DFT results

CdSnAsP (Cc, no. 9) by r2SCAN+rVV10 -> average Cd Bader charge 0.60 e, average Sn Bader charge 0.95 e, average As Bader charge -0.71 e, average P Bader charge -0.84 e